Simulation summary

Task: estimate the DFT (PBEsol) result for monoclinic BaGaSnSb3(010) [P2_1/m] (4.5 Å thick).
Answer: calculated band-gap energy 0.43 eV

Task: estimate the r²SCAN+SOC result for orthorhombic HfRhSi(001) [Pnma] (11.1 Å thick).
Answer: calculated band-gap energy 0.00 eV

Q: What does DFT (r2SCAN) give for the (101) surface of V5MoMn4 [P4/mmm] (8.5 Å film)?
A: The calculated band-gap energy is 0.00 eV.

Q: What does DFT (PBEsol) give for tetragonal Cd4SSe2Te(100) [I-42m] (6.1 Å thick)?
A: The calculated band-gap energy is 2.09 eV.